Calculated properties

Si₄TaTi₃ (Pmmm, orthorhombic), -1.6% uniaxial strain along [100] | LDA | volume per atom: 14 Å³/atom
Bi₂SnSr (I4/mmm, tetragonal) | PET-OMAD-S (machine-learned potential) | lowest zone-centre optic mode frequency (negative when imaginary): 15.24 cm-1
CdPbSSe (R3m, rhombohedral) | PET-OMat-S (machine-learned potential) | elastic stiffness coefficient c11: 45.32 GPa | elastic stiffness coefficient c12: 27.82 GPa | elastic stiffness coefficient c13: 24.29 GPa | elastic stiffness coefficient c33: 45.28 GPa | elastic stiffness coefficient c44: -7.48 GPa
O₂Sn (Pbcn, orthorhombic), on the lattice of TiO2 | r2SCAN+rVV10 | hole effective mass (harmonic mean over directions): 1.907 m₀
AgLu₂Tl (Fm3̄m, cubic), at 1.5 GPa | PBEsol | volume per atom: 23 Å³/atom
Ni₄P₄SrZr (C2/m, monoclinic), at 9 GPa | PBEsol | a: 9.934 Å | unit-cell edge length b: 3.743 Å | c-axis lattice parameter: 7.535 Å | mass density: 6.879 g/cm^3 | mean distance to the closest neighbouring atom: 2.316 Å | minimum distance from Ni to its nearest neighbors: 2.166 Å
hexagonal B₂Mg, at 6 GPa | PW91 | bulk resistivity × MFP, basal plane: 8.348 10⁻¹⁶ Ω m² | ρ0 × λ (∥ c): 10.07 10⁻¹⁶ Ω m²
GaIn₃SSe₃ (P3m1, trigonal), +3% biaxial strain in the (0001) plane, other dimensions held | PBE+D3(BJ) | energy relative to the unstrained structure: 13.42 meV/atom | mean in-plane stress σ∥ (positive = tensile): 2.402 GPa
AlBSb₂ (P4̄m2, tetragonal) | PBE0 | calculated energy gap: 1.3 eV
AlAs₇In₆ (I4̄m2, tetragonal) | SevenNet-0 (machine-learned potential) | volume per atom: 29 Å³/atom
MnOsTi₂ (Fm3̄m, cubic), at 6 GPa | PBEsol | DOS within ~0.2 eV of EF: 0.668 states/eV per atom | avg. Fermi velocity vF: 4.319 10⁵ m/s | spin polarization P close to the Fermi level: -20.03 % | largest on-site spin moment: 0.601 μ_B
GeSi₇ (P4̄m2, tetragonal), -1% biaxial strain in the (001) plane | GFN1-xTB (tight binding) (remark: doubtful: the gap is so narrow that the bands may be inverted) | me*: 0.35 m₀
As₅In₆N (P31m, trigonal), +2.4% biaxial strain in the (0001) plane | LDA | volume per atom: 26 Å³/atom
AlN₃Nb₂ (P6̄m2, hexagonal) | SevenNet-l3i5 (machine-learned potential) | volume per atom: 10 Å³/atom
CuZn2O3 (P3m1) | SevenNet-0 (machine-learned potential) (remark: without LO-TO splitting) | maximum zone-center phonon frequency (no LO-TO splitting): 503 cm-1
Hf₃S₄Se₂, two-dimensional structure | PBE | VBM depth below vacuum: 5.8 eV